According to DFT (PBEsol), a (100) slab of monoclinic Ti5MoN6 (titanium molybdenum nitride) (space group C2/m) (13.4 Å thick layer) has a work function of 3.4 eV.
According to DFT (PBEsol), a (001) slab of monoclinic FeTi2S4 (iron titanium sulfide) (space group C2/m) (10.1 Å thick layer) (remark: doubtful) has a work function of 5.0 eV.
At the r2SCAN meta-GGA level, a (10-10) slab of trigonal CdMn3Te4 (cadmium manganese telluride) (space group P-3m1) (3.7 Å thick layer) (remark: not the ground state) shows a work function of 4.7 eV.
According to DFT-LDA, a (11-20) slab of rhombohedral CoAl3 intermetallic (space group R-3m) (4.2 Å thick layer) has a work function of 4.1 eV.